When lead tin bromide (Pb2SnBr6) (C2/m, no. 12) is calculated with r²SCAN+rVV10, the a-axis length is 7.576 Å, the b-axis lattice constant is 4.375 Å, the length of lattice vector c is 18.99 Å, the density is 5.390 g/cm3, the avg. NN distance r_NN is 3.026 Å and the mean bond length at the Sn site for 6-fold coordination is 3.002 Å.

When the Fe-Co-Pt compound Fe2Co3Pt5 (P4/mmm, no. 123) is calculated with HSE12, the calculated band gap is 0.0 eV.

We ran DFT (PBEsol) on Pd4AuSnAs2 (Immm) and found that its mean density of states in a window of roughly ±0.4 eV centred on E_F is 0.466 states/eV per atom.

When I substituting for Te in 1T-HfTe2 (P-3m1) (1 in 18) is calculated with HSE12s, the mean density of states in a window of roughly ±0.4 eV centred on E_F is 0.226 states/eV per atom.

We ran hybrid DFT (HSE06) on the (11-20) surface plane of magnesium copper phosphide (MgCuP) (P63mc, no. 186) (thickness t = 9.9 Å) (remark: doubtful: the cells may differ in a second way, such as a distortion that only some of them made, so their differences needn't come from the stated change) and found that its calculated band gap is 1.3 eV.

When Sn2Si3C4Ge (Imm2, no. 44) is calculated with DFT (r2SCAN), the a-axis length is 3.237 Å, the b-axis lattice constant is 3.439 Å, the length of lattice vector c is 25.55 Å, the density is 5.165 g/cm3, the avg. NN distance r_NN is 2.005 Å and the min. internuclear distance is 1.903 Å.

When a two-dimensional structure of ReSeTe (P-1, no. 2) (1-layer slab) is calculated with rVV10 (remark: doubtful), the CBM effective mass is 2.60 m₀.

We ran HSEsol on the (100) surface plane of MgAg2SiS4 (I-42m, no. 121) (thickness t = 11.0 Å) and found that its ionization potential is 7.0 eV.

When the (110) surface of Cs2TlMnCl6 (Fm-3m) (7.5 Å film) is calculated with DFT (PBEsol), the CBM depth below vacuum is 5.2 eV.

When a (11-20) surface slab of Fr-Zn-Bi compound FrZnBi (slab thickness of about 9 Å) is calculated with hybrid DFT (HSE06) (remark: doubtful: this k-mesh is coarse for a metal), the CBM depth below vacuum is 2.5 eV.

We ran DD-r²SCANH on In incorporated on the Tl sublattice in thallium aluminum fluoride (Tl2AlF5) (Cmcm, no. 63) (1 in every 8 substituted) and found that its calculated largest spacing between adjacent energy levels near the Fermi level is 5.669 eV and its calculated energy gap between occupied and unoccupied states is 5.669 eV.

When YSc2InN4 (P2/m) is calculated with WC, the volume per atom is 12 A^3/atom.

When the (11-20) surface plane of Ru-Rh-Co-Al compound RuRhCoAl (P3m1, no. 156) (thickness t = 4.1 Å) is calculated with DFT (r2SCAN), the calculated band gap is 0.0 eV.

When the (100) surface plane of VSiSb (P4/nmm, no. 129) (thickness t = 7.0 Å) is calculated with r²SCAN+rVV10, the mean density of states in a window of roughly ±0.2 eV centred on E_F is 0.338 states/eV per atom, the spin polarisation near the Fermi level is -56.66 % and the largest local magnetic moment (spin contribution) is 1.774 μ_B.

When In incorporated on the Au sublattice (14-fold site) in Ba-Au-Cu compound BaAu8Cu4 (C2/m, no. 12) (1 in every 16 substituted) is calculated with N12, the mean density of states in a window of roughly ±0.4 eV centred on E_F is 0.286 states/eV per atom.

We ran PBEsol+DMFT on BaSr2Fe2PbO9 (P-3m1, no. 164) and found that its max. long-lived d moment (PM state) is 3.788 μ_B and its maximum instantaneous local moment of a d shell is 3.945 μ_B.